Computed values

Compound, Space group, System, Functional, Remark, Result
H-terminated Si(100)-(2×1) (one H per dimer atom), -, "band of the skeletal bend at Si bonded to C, two O and Si (mixed with the skeletal bend at Si bonded to four Si; the higher in wavenumber of 2 such; one mode per cell) at the reacting site after the step Si-H* + Si(nPr)(OMe)3 → Si-Si(nPr)(OMe)2* + MeOH, 1.2 nm² supercell", rev-vdW-DF2, not checked against measurements; the product may have lower forms, IR intensity per cell with the field normal to the surface 1.8 km/mol
amorphous In-Ga-Zn oxide (In:Ga:Zn = 10:1:1), -, "In atom (bonded to 5 O at 2.04 to 2.17 Å), defect-free, quenched sample 2", HSE06 on r2SCAN geometries, "such values missed their lab check, which had only other elements; a learned potential made the glass", ¹¹⁵In quadrupolar coupling constant C_Q 167 MHz
the fourth transition state in the aqueous cleavage of the Si-O bond of SiF3-OSi(NH2)3 (a cluster model of silicon oxynitride) by F⁻, -, "3 further explicit waters, etchant at 1 mol/L, associative path; at this point: Si-O breaks", ωB97M-V/SMD//B3LYP-D4, -, WBI of the Si–O bond to the leaving group 0.07; charge of the central Si in Knizia's intrinsic atomic orbital scheme 2.02 e; intrinsic atomic orbital (IAO) charge of the departing oxygen -1.04 e
pristine am-InGaZnO₄ surface, -, "surface O atom (bonded to H and 2 Ga; 0.4 Å below the adsorbate-free surface's top heavy atom) beside reacted H2S (split into SH (on Zn) and H (on O)), adsorption density 0.86 nm⁻²", PBEsol ΔSCF on r2SCAN+rVV10 geometries, "its lab check passed, but had no case like this; one small patch, and a learned potential made the glass; other products may be lower", "O 1s BE (vs. E_vac of the adsorbate-free surface, one-point calibration to experiment) 539.21 eV; O 1s CLS relative to the substrate component 3.13 eV"
gaseous MoCl5(SH)⁻, -, "doublet, anion of: pentachloro(sulfanyl)molybdenum", ωB97X-D3(BJ), -, zero-point energy correction 0.437 eV; minimum harmonic frequency ω_min 51 cm^-1; highest harmonic vibrational frequency 2743 cm^-1
2H-tungsten disulfide, P6₃/mmc, "S-site N, 2H polytype, at the measured lattice, charge -1, atom: W with 1 N at 2.03 Å and 5 S at 2.41 to 2.42 Å, 2.0 Å from the defect", DFT-r2SCAN, -, ground-state Bader charge of W 1.52 e; Δq_Bader(W) relative to the pristine bulk 0.14 e
NiCp adsorbed on Al/Ni-terminated NiAl(110), -, -, RPBE//rev-vdW-DF2, the same calculation in rev-vdW-DF2 missed its lab check, "formation energy relative to Ni(s), CH₄(g) and H₂(g) 6.16 eV"
Pt substituting for one Mo atom at a depth of 3.0 Å in Mo(100), -, -, RPBE on rescaled rev-vdW-DF2 geometries, the same calculation in rev-vdW-DF2 missed its lab check on pure metals, formation energy of substitutional Pt on the Mo site (referenced to the elemental solids) 0.40 eV; energy of the impurity at this site relative to the same kind of site 4.6 Å deep (negative means more stable here) 0.21 eV
amorphous Ga-Zn oxide (Ga:Zn = 1:2), -, "Ga atom (neighbours O at 1.87, 1.96, 2.00 and 2.21 Å; nearest metal Zn at 2.86 Å; 1.7 Å from the defect) with the most spin in its sphere at an O vacancy (charge +1; the missing O was bonded to 1 Ga and 2 Zn; nearest metals Ga at 1.7 Å, Zn at 1.9 Å, Zn at 2.3 Å, Ga at 3.0 Å and Ga at 3.5 Å)", DFT-r2SCAN, not checked against measurements; a learned potential made the glass; this method's Ga and In couplings were 30 to 70% too small in two measured radicals; the isotropic part lacks core polarization; this form is never the stable one in HSE06, ⁶⁹Ga isotropic HFC constant 2022 MHz; smallest-magnitude principal value of the ⁶⁹Ga hyperfine tensor 1968 MHz; ⁶⁹Ga hyperfine principal value (intermediate in magnitude) 1971 MHz; largest-magnitude ⁶⁹Ga A-tensor principal component 2126 MHz
single Ir adatom at a B-type step on Ir(111) with Ge in every other edge site, -, -, transition-state theory on r2SCAN+rVV10, "this method missed its lab check on barriers; the adatom is metastable, as it's lower once it enters or rearranges the surface; the added element's arrangement is assumed", "hopping rate per path along the step edge, at its foot, at 25 °C 6.9e-06 s⁻¹; hopping rate per path along the step edge, at its foot, at 100 °C 0.024 s⁻¹; hopping rate per path along the step edge, at its foot, at 250 °C 250 s⁻¹; hopping rate per path along the step edge, at its foot, at 400 °C 44000 s⁻¹"
SiBr₃N(CH₃)₂_ads → SiBr₂N(CH₃)₂_ads + Br_ads on silicon-terminated TaSi₂(101̄2), -, -, harmonic transition-state theory on RPBE//rev-vdW-DF2, "the reactant is unbound in this method, so this means little", log10(kf/s⁻¹) at 200 °C 4.5; log10(kf/s⁻¹) at 300 °C 5.8; log10(kf/s⁻¹) at 400 °C 6.8
hydrolytic Si–N scission by liquid H2O in a Si(NH₂)₃-NHSiF₃ cluster representing silicon nitride, -, "associative mechanism, in pure water, 3 extra water molecules treated explicitly", ωB97M-V/C-PCM//B3LYP-D4, "this method missed its lab check; the change with temperature is unreliable; probably overstates the barrier, as another protonated group would leave first; ωB97M-V's Si-N barriers are far below those from measured etch rates", lg(k/s⁻¹) per bond from Eyring theory in pure H2O at 80 °C -1.5; lg(k/s⁻¹) per bond from Eyring theory in pure H2O at 160 °C -0.4
bare amorphous HfO₂ substrate, -, "reaction BuSH → SBu* + H* (by S-H scission; BuSH = butanethiol), 1.19 nm² surface unit cell", optB88-vdW//r2SCAN+rVV10, not checked against measurements; one patch of a glass that a learned potential made, "reaction energy from the separated reactants to the adsorbed products, with the surface annealed -2.11 eV"
Sc-substituted wurtzite AlN (16.7% of all cation sites) with substitution limited to every second c-plane cation layer, -, "Al₄₀Sc₈N₄₈ supercell, cell shape and volume relaxed to zero stress", DFT (LDA), the same calculation in r2SCAN+rVV10 missed its lab check, kt^2 12.5 %
amorphous phase of In-Ga-Zn-O with 1:1:2 cation stoichiometry, -, "Zn atom (bonded to 5 O; 3.01 Å from the defect) at interstitial H (charge -1; as H on metal; nearest metals Zn at 1.7 Å, Zn at 1.7 Å, Zn at 2.7 Å, In at 2.9 Å and Zn at 3.0 Å)", DFT-r2SCAN, "not checked against measurements; a learned potential made the glass; usually not the lowest form at this charge; without the cell's charged background, about 0.2 eV higher per unit of positive charge; with the core hole its sign may differ", "initial-state ΔBE(Zn 1s) vs. the Zn mean in the defect-free film 0.14 eV; Zn 1s BE shift (initial state only, same atom, defective minus pristine) 0.07 eV"
"initially bare bixbyite In2O3(111), after adsorbing 6.8 HCl per nm²", -, "reaction HCl(g) → HCl(surface, split or whole), 1.78 nm² cell", HSE06//r2SCAN+rVV10, "not checked against measurements; a rebuilt layer, which a real surface needn't reach", ΔEr averaged over coverage from 0 to this value -1.40 eV; mean differential reaction energy over the coverage step from 5.1 per nm² to this coverage -1.10 eV
amorphous phase of In-Ga-Zn-O with 3:1:1 cation stoichiometry, -, "O atom (bonded to 2 In, 1 Ga and 1 Zn; 3.39 Å from the defect) at an O vacancy (charge 0; the missing O was bonded to 3 In; nearest metals In at 1.9 Å, In at 1.9 Å, In at 2.0 Å, Ga at 3.5 Å and In at 3.8 Å)", HSE06 on r2SCAN geometries, such values missed their lab check; a learned potential made the glass, C_Q(¹⁷O) 2.95 MHz
Zr2Al, I4/mcm, -, DFT-r2SCAN, not checked against measurements, ballistic conductance per unit area across the (001) plane 0.639 ×10¹⁵ S/m²; ballistic conductance per unit area across the (100) plane 0.497 ×10¹⁵ S/m²; ballistic conductance per unit area across the (110) plane 0.501 ×10¹⁵ S/m²; ballistic conductance per unit area across the (101) plane 0.650 ×10¹⁵ S/m²; ballistic conductance per unit area across the (111) plane 0.622 ×10¹⁵ S/m²; orientation-averaged ballistic conductance per unit area 0.584 ×10¹⁵ S/m²
diamond (carbon), -, "H interstitial defect, ground-state structure at each charge state q", DFT-HSE06, -, "min eig(Pij), elastic dipole tensor, q = +1, EF − E_VBM = 0 (positive for expansion) 5.5 eV; median eigenvalue of Pij for q = +1 and EF = Ev (positive = lattice expansion) 5.8 eV; largest eigenvalue of the defect force-dipole tensor at charge +1, with the Fermi level at the valence band edge (positive when the defect expands the lattice) 19.1 eV"
Σ5(430)/(100)[001] asymmetric tilt GB in fcc Rh, -, -, DFT-r2SCAN, -, "r_void,max (void center to nearest nucleus) 2.15 Å"
0.25 ML O(hcp)/Ru(0001)-(2×2), -, "C atom (bonded to 2 H and 2 C) of intact adsorbed EtCOOH, adsorption density 0.99 nm⁻²", r2SCAN on r2SCAN+rVV10 geometries, the hole is probably overscreened in this small cell, q_Bader(C) with the core hole (hole charge included) -1.06 e; change in adsorbate Bader electron population from the ground state to the core-hole state (overestimates electron transfer) 0.40
amorphous oxide of Ga and Zn in the atomic ratio 1:5, -, "Zn atom (bonded to 5 O; to 4 O without the defect; 3.83 Å from the defect) at an O vacancy holding one H (charge -1; as H on metal; the missing O was bonded to 4 Zn; nearest metals Zn at 1.8 Å, Zn at 1.8 Å, Zn at 2.2 Å, Zn at 2.7 Å and Zn at 3.3 Å)", DFT-r2SCAN, "such values missed their lab check; a learned potential made the glass; metals trap two of the electrons, and in HSE06 such forms are almost never as stable as charge +1", C_Q (e²qQ/h) of ⁶⁷Zn 21.1 MHz; asymmetry parameter of the nuclear quadrupole interaction 0.55
LiNbO3-type lithium tantalate, -, Ar interstitial defect, G0W0@r2SCAN + r2SCAN relaxation energies, the carriers may be the host's own; a lower state may be missing; the guest may have taken a host atom's site; an unsure finite-size correction; the host's gap is unsure; the carriers probably lie mostly on the host's atoms; not converged with the cell's size; not checked against measurements, (4+/3+) defect level above the top of the valence band 1.48 eV
single interstitial Cu atom in a-GeSe, -, "charge: 0, configurational average over supercells", HSE06 on r2SCAN geometries, not checked against measurements; a learned potential made the glass; charge or spin leaves the guest in some cells, barrier to diffuse 10 Å from its lowest-energy site 0.77 eV